1. tetragonal GaBiSc2O (No. 123): PBEsol (remark: doubtful: the cell and its end members may not have kept one structure) alloy formation enthalpy from the Pm-3m parent compounds Sc3GaO and Bi3GaO 28.21 meV per atom